First-principles data

Q: What does r2SCAN+rVV10 give for the SrSn(010) [Cmcm]/NiB(010) [Cmcm] interface, coincidence cell 2?
A: The separation work is 1.33 J/m², the closest atomic contact across the interface is 2.51 Å and the contact potential V_c is -3.13 eV.

Q: What does r2SCAN+rVV10 give for Fm-3m Ag(111) on Pnma YAlO3(110), fit 3 (remark: this method failed a lab check: work of separation)?
A: The separation work is 0.688 J/m².

Task: estimate the r2SCAN+rVV10 result for the Li(100) [Im-3m]/V3Si(100) [Pm-3n] interface.
Answer: separation work 2.06 J/m², closest atomic contact across the interface 2.51 Å and contact potential V_c -1.36 eV

Task: estimate the r2SCAN+rVV10 result for Ag(111)/WO3(−101) (remark: this method failed a lab check: a work of adhesion's change between two substrates).
Answer: ideal work of separation (W_sep) 0.660 J/m², adhesion energy W_ad (capped at twice the metal's surface energy) 0.658 J/m² and contact angle θ 118 degrees

Task: estimate the r2SCAN+rVV10 result for the NiSi(001) [Pnma]/PtTe2(0001) [P-3m1] interface.
Answer: separation work 1.11 J/m², closest atomic contact across the interface 2.40 Å and contact potential V_c 0.228 eV

Q: What does r2SCAN+rVV10 give for P63/mmc Ti(10-10) on R3m NiS(10-11)?
A: The separation work is 5.06 J/m², the closest atomic contact across the interface is 2.34 Å and the contact potential V_c is -1.20 eV.

Task: estimate the r2SCAN+rVV10 result for the AlTi4N3(0001) [P63/mmc]/ZrOS(110) [P213] interface (remark: this method failed a lab check: work of separation).
Answer: separation work 2.69 J/m²

Task: estimate the r2SCAN+rVV10 result for the Hf3Te2(001) [I4/mmm]/ZrSi2(010) [Cmcm] interface.
Answer: separation work 1.84 J/m², closest atomic contact across the interface 2.95 Å and contact potential V_c 0.787 eV